1. NbTi3O8 (space group C2/m, no. 12), -1.2% [100] uniaxial strain: DFT (PBE) longest distance from Nb to its first shell of neighbours 2.019 Å, mean transverse strain 0.435 %
2. chromium nitride (space group I4/mmm, no. 139), ε_biax = +1.2% in the (001) plane: DFT (LDA) calculated band gap 0.00 eV
3. ReMoS4, two-dimensional structure: DFT (LDA) work function 4.63 eV
4. Cd4SnS3Te2 (space group I4mm, no. 107): PET-OMat-S (machine-learned potential) volume 25.3 Å³/atom
5. AuMnC2O6 (space group R-3, no. 148), P = 20 GPa: DFT (r2SCAN) net magnetic moment 0.40 μB/atom
6. ordered TiSi0.75Ge0.25 (space group P2/m, no. 10): DFT (PBEsol) density of states within about 0.2 eV of the Fermi level 0.545 states/eV per atom
7. wurtzite AlN (space group P63mc): HSEsol calculated band gap 5.51 eV; vs measured: band gap = 6.0 eV (direct)
8. MgSn3O4 (space group Pmm2): MACE-MPA-0 (machine-learned potential) (remark: doubtful: it includes the strain energy of another functional's geometry) formation energy -1.64 eV/atom
9. Ru5Ni3 (space group Pmm2, no. 25), ε_biax = -2.4% in the (001) plane: PET-OMat-S (machine-learned potential) volume 12.4 Å³/atom
10. HfSnO4 (space group I4_1/amd, no. 141): PBE+D3(BJ)-ATM calculated band gap 2.42 eV
11. ScIrSb (space group P-62m): PET-MAD-S 1.6 (machine-learned potential) bulk modulus 135 GPa
12. CoNi3Si8 (space group C2/m), -2% biaxial strain in the (100) plane: DFT (PBEsol) volume 12.4 Å³/atom
13. CrReS6 (space group P4/m, no. 83), P = 10 GPa: DFT (PBE) volume 18.1 Å³/atom
14. ordered Ga0.75Al0.25P0.75As0.25 (space group Cm, no. 8), ε_biax = -1.5% in the (010) plane: DFT (PBEsol) energy relative to the unstrained cell 5.382 meV/atom, mean in-plane stress, positive in tension -2.690 GPa
15. Sc4Al3N7 (space group Immm, no. 71): DFT (PBEsol) hole mass (harmonic mean over directions) 0.410 m_e
16. Hg3Al2S6 (space group R3, no. 146): DFT (PBE) hole mass (harmonic mean over directions) 0.636 m_e